Simulation summary

compound, space group, case, functional, volume [Å³ per atom]
CoEu8Ga3, #186, -, PBE+U, 32.0
GaGe3, #225, -, LDA, 17.8
O4Sn3Zn, #221, -, SevenNet-l3i5 (machine-learned potential), 15.2
HfMo2N6W3, #164, -, LDA, 10.0
As2CCa2Sc2, #187, +1.2% [0001] uniaxial strain, GGA-PBE, 23.6
Na4MoWO8, F-43m, +2.4% uniaxial strain along [110], MACE-MPA-0 (machine-learned potential), 14.3
GeTa, #216, -, GGA-PBEsol, 24.1
O4SiTi, #150, -, GGA-PBE, 19.3